Calculated properties

HSE06+D3(BJ) run on ScFClI (R3m) finished: bulk modulus = 39 GPa
GGA-PBEsol run on CuGeSiP3 (Cm) finished: bulk modulus = 97 GPa
GGA-PBEsol run on SrNiBr6 (R-3m) finished: bulk modulus = 17 GPa
AFQMC run on zinc-blende SiGe (F-43m) finished: bulk modulus = 94 GPa
GGA-PBEsol run on Ti3Ge (Pm-3m) finished: bulk modulus = 135 GPa
GGA-PBEsol run on Al2Si2O7 (C2/m) finished: bulk modulus = 201 GPa
GGA-PBEsol run on CaIn2O4 (Fd-3m) finished: bulk modulus = 131 GPa
PET-MAD-S 1.6 (machine-learned potential) run on Sn5GeC4 (Imm2) finished: bulk modulus = 106 GPa
PET-MAD-S 1.6 (machine-learned potential) run on Ag2HgSiSSe3 (Cm) finished: bulk modulus = 46 GPa
rVV10 run on WVS3Se (P3m1) finished: bulk modulus = 54 GPa
GGA-PBEsol run on Ag4PbSiS6 (Cm) finished: bulk modulus = 58 GPa
GAM run on Hg4MgZnSe4Te2 (C222) finished: bulk modulus = 34 GPa